Relaxed structures from a DFT study of interstitial Zn at the As core of the Frank partial of vacancy type in GaAs (F-43m)

They can include metastable forms and reference structures, such as a clean host or a free molecule. Learned potentials proposed many of the starting structures, and made any amorphous part.

The defect in the dipole's cell (As308Ga308Zn, charge -1, net moment 1 μB), relaxed in r2SCAN:
617
Lattice="21.3215 -21.2769 -1.8854 20.0624 21.2769 1.9412 0 0 16.0337" pbc="T T T"
As 30.84 -11.162 0.02
Ga 26.303 -11.04 0.031
As 26.299 -8.578 0.038
Ga 28.537 -7.586 0.018
As 33.068 -7.414 0.044
Ga 7.862 -6.657 0.044
As 28.507 -5.18 0.031
Ga 24.012 -4.542 0.044
As 7.904 -4.194 0.034
Ga 30.554 -3.861 0.042
Ga 10.268 -3.639 -0.039
Ga 3.353 -2.964 0.028
As 24.101 -2.107 0.04
Ga 29.538 -1.683 0.039
Ga 26.362 -1.216 0.024
As 3.491 -0.479 0.039
As 19.113 -18.339 0.09
Ga 21.503 -17.58 0.09
As 21.595 -15.117 0.073
Ga 23.957 -14.342 0.059
Ga 16.954 -14.103 0.078
As 23.982 -11.876 0.052
As 17.01 -11.64 0.071
Ga 19.357 -10.951 0.066
Ga 12.434 -10.415 0.077
As 19.387 -8.501 0.063
As 12.451 -7.965 0.087
Ga 21.709 -7.756 0.055
Ga 14.819 -7.404 0.061
Ga 35.275 -6.239 0.059
As 21.712 -5.31 0.054
As 14.85 -4.974 0.064
Ga 17.193 -4.338 0.065
As 35.281 -3.716 0.055
Ga 37.64 -2.842 0.058
As 17.25 -1.918 0.084
Ga 19.561 -1.175 0.065
Ga 12.697 -0.747 0.117
As 37.711 -0.346 0.051
As 12.655 1.585 0.812
Ga 9.48 7.666 1.823
As 7.407 6.188 1.936
As 14.091 7.686 1.932
Ga 11.685 11.378 1.926
Ga 27.484 -14.296 2.029
As 27.487 -11.783 2.045
Ga 29.675 -10.567 2.041
As 29.756 -8.109 2.049
Ga 25.159 -7.764 2.045
As 25.154 -5.311 2.047
Ga 27.407 -4.366 2.035
As 31.887 -4.241 2.05
As 4.493 -3.853 2.033
Ga 6.879 -3.202 2.044
As 27.723 -1.936 2.037
Ga 22.993 -1.248 2.049
As 7.126 -0.702 2.048
As 34.068 -0.291 2.043
Ga 4.797 0.307 2.023
Ga 31.876 1.002 2.032
As 22.984 1.18 2.043
Ga 25.291 1.958 2.033
As 4.995 2.809 2.002
As 32.158 3.483 2.022
Ga 7.436 3.584 2.002
Ga 34.544 4.036 2.025
As 25.295 4.363 2.022
As 18.508 4.527 2.025
Ga 27.642 4.927 2.02
Ga 20.803 5.303 2.016
As 34.657 6.519 2.014
As 27.724 7.358 2.006
As 20.841 7.741 1.995
Ga 30.104 7.859 2.009
Ga 23.155 8.476 1.998
Ga 16.337 8.594 1.972
As 30.127 10.313 2
As 23.183 10.918 1.984
As 16.31 11.039 1.955
Ga 25.523 11.595 1.99
Ga 18.613 11.871 1.968
As 25.558 14.039 1.979
As 18.638 14.327 1.958
Ga 20.977 15.104 1.967
As 21.044 17.563 1.959
As 22.686 -18.408 2.098
Ga 17.944 -17.489 2.094
As 25.136 -15.151 2.065
As 18.072 -15.011 2.082
Ga 20.436 -14.279 2.078
As 20.49 -11.815 2.07
As 13.553 -11.341 2.072
Ga 22.828 -11.047 2.059
Ga 15.907 -10.724 2.075
As 22.849 -8.587 2.057
As 15.93 -8.275 2.077
As 8.961 -7.581 2.055
Ga 18.276 -7.627 2.069
Ga 11.313 -6.983 2.06
Ga 31.892 -6.749 2.053
As 18.298 -5.19 2.071
As 11.326 -4.507 2.058
Ga 20.611 -4.456 2.061
Ga 13.735 -4.155 2.082
Ga 34.057 -2.916 2.053
As 20.688 -2.018 2.061
As 13.733 -1.766 2.106
Ga 16.093 -1.088 2.076
Ga 38.954 0.458 2.052
As 16.242 1.31 2.067
Ga 18.51 2.097 2.052
Ga 13.939 5.294 2.155
As 11.525 4.839 2.646
As 12.712 1.543 3.355
As 10.841 6.976 3.709
Ga 12.915 8.32 3.925
As 12.896 10.748 3.934
As 15.151 14.266 3.949
As 19.969 20.878 3.947
As 12.453 -7.947 4.045
Ga 28.511 -7.554 4.046
As 28.493 -5.158 4.05
Ga 3.352 -2.964 4.029
Ga 29.535 -1.68 4.021
Ga 26.361 -1.221 4.049
As 3.49 -0.48 4.004
Ga 1.159 0.397 3.997
As 30.535 0.512 4.04
Ga 35.363 0.525 4.038
As 26.393 1.159 4.047
Ga 21.851 2.021 4.045
Ga 15.031 2.131 3.997
As 35.622 3.054 4.033
Ga 3.763 3.646 3.983
As 28.733 4.121 4.044
As 21.901 4.454 4.028
Ga 31.123 4.481 4.039
Ga 24.21 5.194 4.039
Ga 17.432 5.355 4.042
As 31.214 6.937 4.019
Ga 33.579 7.478 4.021
As 24.269 7.622 4.003
As 17.442 7.787 3.992
Ga 26.609 8.272 3.989
Ga 19.736 8.589 4.002
As 26.641 10.704 3.988
As 19.748 11.036 3.979
Ga 29.017 11.241 4.001
Ga 15.136 11.789 3.959
Ga 22.073 11.793 3.986
As 22.116 14.248 3.974
Ga 24.468 14.956 3.984
Ga 17.468 15.137 3.96
As 17.504 17.606 3.95
Ga 19.873 18.402 3.958
As 19.112 -18.341 4.102
Ga 21.502 -17.584 4.104
As 21.594 -15.12 4.085
Ga 23.955 -14.346 4.076
Ga 16.953 -14.109 4.084
As 23.973 -11.879 4.067
As 17.01 -11.645 4.077
Ga 19.357 -10.953 4.075
Ga 26.289 -11.041 4.052
Ga 12.44 -10.398 4.061
As 26.289 -8.577 4.053
As 19.387 -8.502 4.072
Ga 21.711 -7.758 4.063
Ga 14.819 -7.388 4.09
As 33.074 -7.44 4.051
Ga 7.864 -6.65 4.061
Ga 35.277 -6.249 4.063
As 21.714 -5.311 4.063
As 14.845 -4.956 4.106
Ga 24.014 -4.544 4.054
Ga 17.19 -4.329 4.075
As 7.907 -4.184 4.065
Ga 30.551 -3.858 4.052
As 35.282 -3.722 4.053
Ga 37.639 -2.843 4.065
As 24.099 -2.109 4.056
As 17.249 -1.908 4.067
Ga 19.559 -1.167 4.055
Ga 12.686 -0.77 4.107
As 37.711 -0.347 4.054
Ga 8.25 0.089 4.136
As 19.551 1.265 4.082
As 8.553 2.596 4.054
As 15.172 4.521 4.074
Ga 10.276 -3.653 4.155
Ga 10.998 3.129 4.277
As 10.347 -1.24 4.779
Ga 28.609 1.832 4.801
Ga 9.555 7.381 5.816
As 9.591 9.924 5.848
As 7.36 6.154 5.906
As 13.999 7.53 5.949
Ga 11.686 11.34 5.936
As 27.501 -11.801 6.045
Ga 29.721 -10.643 5.98
As 29.776 -8.163 6.017
Ga 31.891 -6.759 6.048
As 4.471 -3.856 6.04
Ga 4.675 0.329 6.026
Ga 31.935 0.88 6.041
As 22.936 1.172 6.048
Ga 25.215 1.92 6.039
As 4.951 2.815 5.992
As 32.155 3.418 6.031
Ga 7.368 3.601 6.016
Ga 34.53 4.025 6.036
As 25.332 4.347 6.027
Ga 27.665 5.063 6.025
Ga 20.807 5.295 6.04
As 34.656 6.51 6.027
As 27.71 7.458 6.013
As 20.858 7.736 6.002
Ga 30.107 7.881 6.017
Ga 16.251 8.519 5.987
Ga 23.168 8.482 6.006
As 30.135 10.331 6.009
As 23.189 10.922 5.992
As 16.284 10.986 5.967
Ga 25.533 11.581 5.998
Ga 18.591 11.846 5.979
As 25.564 14.032 5.991
As 18.627 14.309 5.967
Ga 20.968 15.095 5.974
As 21.041 17.558 5.964
As 22.695 -18.407 6.113
Ga 17.942 -17.488 6.103
As 25.15 -15.152 6.08
As 18.071 -15.01 6.091
Ga 20.435 -14.278 6.089
Ga 27.511 -14.313 6.058
As 20.489 -11.814 6.08
As 13.543 -11.321 6.078
Ga 22.826 -11.046 6.073
Ga 15.905 -10.737 6.082
As 22.848 -8.585 6.069
As 15.932 -8.295 6.081
Ga 25.157 -7.762 6.06
As 8.978 -7.582 6.064
Ga 18.273 -7.629 6.077
Ga 11.362 -7.092 6.074
As 25.153 -5.308 6.06
As 18.292 -5.193 6.077
As 11.406 -4.665 6.078
Ga 20.605 -4.46 6.067
Ga 27.405 -4.357 6.056
As 31.889 -4.246 6.053
Ga 13.738 -4.005 6.094
Ga 6.84 -3.175 6.059
Ga 34.072 -2.936 6.058
As 20.658 -2.024 6.069
As 27.739 -1.93 6.053
As 13.841 -1.557 6.124
Ga 22.968 -1.256 6.057
Ga 16.191 -1.032 6.08
As 6.928 -0.653 6.079
As 34.128 -0.324 6.05
Ga 38.961 0.455 6.061
As 16.044 1.372 6.109
Ga 18.378 2.113 6.069
As 18.509 4.538 6.064
Ga 13.897 5.071 6.066
As 12.132 3.392 6.383
As 10.38 -1.188 7.343
Ga 28.609 1.833 7.274
As 10.714 6.888 7.843
Ga 12.83 8.223 7.941
As 12.879 10.685 7.94
Ga 28.541 -7.594 8.034
As 28.51 -5.186 8.045
As 7.919 -4.177 8.049
Ga 10.282 -3.61 7.986
Ga 3.357 -2.959 8.045
Ga 26.357 -1.214 8.043
Ga 8.328 0.197 7.972
Ga 1.166 0.397 8.034
As 30.533 0.511 8.04
As 26.392 1.165 8.034
As 19.559 1.262 8.045
As 8.594 2.812 8.015
As 35.622 3.05 8.04
Ga 3.775 3.647 8.003
As 28.732 4.128 8.013
As 21.915 4.453 8.042
Ga 31.123 4.482 8.019
Ga 24.219 5.194 8.017
As 31.213 6.938 8.019
Ga 33.575 7.493 8.025
As 24.269 7.623 8.015
As 17.448 7.787 7.989
Ga 26.61 8.272 8.035
Ga 19.74 8.587 7.995
As 26.641 10.703 8.014
As 19.75 11.034 7.984
Ga 29.014 11.243 8.012
Ga 15.112 11.77 7.962
Ga 22.073 11.793 7.992
As 22.112 14.246 7.982
As 15.145 14.257 7.956
Ga 24.461 14.954 7.988
Ga 17.464 15.135 7.967
As 17.506 17.606 7.958
Ga 19.879 18.405 7.966
As 19.993 20.882 7.958
As 19.113 -18.34 8.109
Ga 21.503 -17.58 8.112
As 21.599 -15.117 8.093
Ga 23.962 -14.342 8.086
Ga 16.955 -14.105 8.095
As 23.985 -11.877 8.073
As 17.011 -11.641 8.089
Ga 19.357 -10.951 8.084
Ga 26.308 -11.046 8.06
Ga 12.434 -10.408 8.093
As 26.301 -8.583 8.058
As 19.386 -8.5 8.081
As 12.45 -7.955 8.102
Ga 21.708 -7.756 8.073
Ga 14.816 -7.391 8.074
As 33.072 -7.436 8.054
Ga 7.869 -6.642 8.06
Ga 35.275 -6.248 8.072
As 21.71 -5.309 8.071
As 14.845 -4.959 8.071
Ga 24.01 -4.541 8.062
Ga 17.189 -4.325 8.081
Ga 30.555 -3.863 8.057
As 35.281 -3.723 8.069
Ga 37.64 -2.845 8.074
As 24.097 -2.105 8.058
As 17.236 -1.905 8.102
Ga 29.537 -1.684 8.054
Ga 19.551 -1.17 8.083
Ga 12.693 -0.603 8.111
As 3.5 -0.475 8.057
As 37.71 -0.349 8.067
Ga 35.362 0.522 8.063
Ga 21.857 2.02 8.053
Ga 10.705 4.365 8.093
As 15.122 4.524 8.104
Ga 17.39 5.357 8.072
Ga 14.948 2.12 8.216
As 12.599 1.734 8.878
Ga 9.51 7.572 9.83
As 9.544 10.041 9.906
Ga 11.689 11.35 9.938
Ga 29.707 -10.601 10.05
Ga 27.409 -4.369 10.048
As 4.501 -3.846 10.048
As 27.723 -1.938 10.049
As 7.158 -0.679 10.046
Ga 4.813 0.307 10.043
Ga 31.876 1.001 10.048
Ga 25.29 1.96 10.05
As 4.977 2.81 10.018
As 32.158 3.482 10.039
Ga 7.388 3.603 10.004
Ga 34.544 4.035 10.041
As 25.294 4.365 10.042
Ga 27.641 4.928 10.038
Ga 20.814 5.307 10.045
As 7.386 6.181 9.959
As 34.658 6.519 10.03
As 27.725 7.36 10.023
As 14.083 7.666 9.951
As 20.845 7.745 10.012
Ga 30.105 7.861 10.025
Ga 23.158 8.482 10.015
Ga 16.325 8.591 9.982
As 30.128 10.315 10.016
As 23.188 10.924 10.001
As 16.307 11.035 9.971
Ga 25.528 11.603 10.006
Ga 18.611 11.87 9.984
As 25.565 14.048 9.995
As 18.638 14.327 9.974
Ga 20.978 15.106 9.984
As 21.046 17.565 9.976
As 22.692 -18.407 10.118
Ga 17.945 -17.489 10.112
As 25.147 -15.152 10.092
As 18.073 -15.011 10.099
Ga 20.437 -14.279 10.097
Ga 27.504 -14.309 10.074
As 20.491 -11.815 10.087
As 27.501 -11.795 10.069
As 13.553 -11.34 10.086
Ga 22.83 -11.048 10.079
Ga 15.906 -10.721 10.089
As 22.85 -8.587 10.074
As 15.928 -8.272 10.087
As 29.766 -8.136 10.053
Ga 25.161 -7.765 10.063
As 8.962 -7.579 10.069
Ga 18.274 -7.624 10.084
Ga 11.312 -6.975 10.078
Ga 31.895 -6.761 10.062
As 25.154 -5.311 10.062
As 18.295 -5.186 10.085
As 11.328 -4.499 10.079
Ga 20.608 -4.453 10.077
As 31.89 -4.251 10.061
Ga 13.735 -4.123 10.082
Ga 6.889 -3.182 10.055
Ga 34.058 -2.921 10.067
As 20.683 -2.016 10.076
As 13.704 -1.73 10.095
Ga 22.989 -1.245 10.066
Ga 16.075 -1.078 10.1
As 34.068 -0.294 10.059
Ga 38.955 0.458 10.068
As 22.983 1.182 10.059
As 16.253 1.318 10.095
Ga 18.517 2.099 10.072
As 18.524 4.53 10.063
Ga 13.97 5.263 10.108
As 11.566 4.745 10.422
As 12.768 1.463 11.412
As 10.853 6.892 11.72
Ga 12.885 8.297 11.939
Ga 3.353 -2.965 12.043
Ga 29.538 -1.684 12.035
As 3.491 -0.482 12.014
Ga 1.161 0.397 12.013
Ga 15.046 2.131 12.028
As 8.569 2.58 12.015
As 35.622 3.054 12.049
Ga 3.769 3.646 12.011
As 31.214 6.937 12.035
Ga 33.579 7.479 12.036
As 24.268 7.623 12.02
As 17.434 7.791 12.006
Ga 26.609 8.274 12.006
Ga 19.73 8.588 12.014
As 12.892 10.736 11.951
As 26.642 10.705 12.004
As 19.747 11.037 11.994
Ga 29.017 11.243 12.016
Ga 15.128 11.788 11.972
Ga 22.073 11.795 12.001
As 15.15 14.266 11.964
As 22.119 14.251 11.991
Ga 24.472 14.961 12
Ga 17.468 15.138 11.975
As 17.505 17.607 11.967
Ga 19.873 18.403 11.974
As 19.97 20.879 11.964
As 19.115 -18.34 12.119
Ga 21.507 -17.584 12.123
As 21.597 -15.12 12.104
Ga 23.96 -14.347 12.096
Ga 16.952 -14.107 12.1
As 23.979 -11.879 12.084
As 17.009 -11.643 12.092
Ga 19.356 -10.952 12.09
Ga 26.297 -11.043 12.068
Ga 12.44 -10.4 12.076
As 26.294 -8.578 12.069
As 19.387 -8.501 12.086
As 12.453 -7.951 12.059
Ga 21.71 -7.757 12.079
Ga 28.52 -7.562 12.05
Ga 14.818 -7.385 12.099
As 33.076 -7.432 12.067
Ga 7.859 -6.658 12.076
Ga 35.277 -6.243 12.077
As 21.714 -5.31 12.078
As 28.497 -5.164 12.058
As 14.843 -4.953 12.105
Ga 24.014 -4.543 12.068
Ga 17.189 -4.331 12.092
As 7.9 -4.194 12.074
Ga 30.554 -3.862 12.062
As 35.282 -3.718 12.071
Ga 37.64 -2.841 12.081
As 24.101 -2.108 12.07
As 17.244 -1.911 12.081
Ga 19.556 -1.168 12.073
Ga 26.363 -1.222 12.064
As 37.711 -0.345 12.071
As 30.536 0.51 12.057
Ga 35.363 0.525 12.054
As 26.393 1.158 12.063
As 19.559 1.264 12.1
Ga 21.857 2.021 12.064
Ga 11.054 3.063 12.112
As 28.734 4.121 12.06
As 15.134 4.524 12.094
As 21.901 4.455 12.058
Ga 31.123 4.481 12.055
Ga 24.21 5.195 12.062
Ga 17.404 5.356 12.062
Ga 10.269 -3.669 12.181
Ga 12.683 -0.82 12.159
Ga 8.248 0.086 12.16
As 10.339 -1.266 12.837
Ga 28.61 1.831 12.817
Ga 9.609 7.354 13.834
As 7.401 6.12 13.942
As 9.608 9.927 13.877
Ga 11.68 11.351 13.949
Ga 29.72 -10.621 13.982
As 29.774 -8.144 14.035
Ga 4.662 0.325 14.041
As 4.976 2.806 14.008
As 32.155 3.418 14.048
Ga 7.422 3.554 14.017
As 25.336 4.346 14.046
As 11.553 4.434 14.038
Ga 27.667 5.062 14.042
As 34.655 6.511 14.043
As 27.71 7.458 14.03
As 14.023 7.599 13.973
As 20.849 7.735 14.017
Ga 30.107 7.881 14.033
Ga 23.162 8.479 14.022
Ga 16.265 8.559 14.003
As 30.134 10.331 14.024
As 23.184 10.918 14.008
As 16.292 11.015 13.984
Ga 25.529 11.577 14.014
Ga 18.598 11.858 13.995
As 25.56 14.027 14.007
As 18.631 14.319 13.983
Ga 20.971 15.099 13.99
As 21.042 17.56 13.98
As 22.706 -18.407 14.129
Ga 17.942 -17.487 14.119
As 25.16 -15.154 14.096
As 18.069 -15.008 14.107
Ga 20.432 -14.277 14.103
Ga 27.527 -14.32 14.066
As 20.488 -11.813 14.095
As 27.509 -11.804 14.06
As 13.543 -11.322 14.094
Ga 22.825 -11.044 14.086
Ga 15.904 -10.736 14.097
As 22.849 -8.584 14.083
As 15.931 -8.294 14.094
Ga 25.158 -7.759 14.072
As 8.974 -7.59 14.08
Ga 18.273 -7.633 14.092
Ga 11.361 -7.11 14.091
Ga 31.89 -6.75 14.063
As 25.155 -5.307 14.073
As 18.294 -5.198 14.092
As 11.407 -4.689 14.095
Ga 20.606 -4.462 14.083
Ga 27.409 -4.362 14.067
As 31.889 -4.238 14.07
Ga 13.745 -4.048 14.112
As 4.461 -3.867 14.056
Ga 6.829 -3.204 14.07
Ga 34.071 -2.931 14.075
As 20.662 -2.027 14.083
As 27.743 -1.934 14.064
Ga 22.972 -1.258 14.072
Ga 16.197 -1.049 14.103
As 6.905 -0.685 14.076
As 34.13 -0.321 14.068
Ga 38.961 0.457 14.078
Ga 31.936 0.881 14.057
As 22.94 1.169 14.066
As 16.065 1.358 14.12
Ga 25.218 1.918 14.057
Ga 18.393 2.112 14.087
Ga 34.53 4.025 14.052
As 18.479 4.539 14.088
Ga 13.879 5.158 14.071
Ga 20.786 5.295 14.062
As 13.854 -1.61 14.151
Ga 11.013 2.024 14.912
Ga 28.611 1.834 15.29
As 10.353 -1.213 15.373
As 10.748 7.027 15.927
Ga 8.235 0.133 15.999
Ga 1.161 0.398 16.049
As 8.616 2.667 16.022
Ga 3.794 3.643 16.017
As 28.734 4.127 16.03
Ga 31.124 4.483 16.036
Ga 24.216 5.192 16.032
As 31.213 6.939 16.036
Ga 33.575 7.492 16.041
As 24.265 7.62 16.031
As 17.435 7.78 16.004
Ga 12.847 8.301 15.964
Ga 19.731 8.577 16.014
As 12.889 10.742 15.963
As 26.637 10.699 16.03
As 19.743 11.028 16.001
Ga 29.011 11.237 16.029
Ga 15.124 11.797 15.981
Ga 22.067 11.786 16.009
As 22.106 14.239 15.998
As 15.149 14.275 15.975
Ga 24.455 14.944 16.004
Ga 17.469 15.143 15.984
As 17.507 17.612 15.975
Ga 19.88 18.407 15.983
As 19.991 20.883 15.973
As 30.535 0.512 16.056
Ga 35.363 0.525 16.08
As 26.395 1.163 16.051
As 19.562 1.257 16.065
Ga 21.859 2.017 16.071
As 35.622 3.053 16.056
As 15.017 4.522 16.13
As 21.911 4.45 16.054
Ga 17.32 5.345 16.085
Ga 26.606 8.269 16.051
Ga 14.981 2.117 16.199
Zn 10.743 4.577 16.359
